Computed values

ordered Ba₂AgAs₀.₅P₀.₅ in #10 / AM05 / calculated band gap: 0.72 eV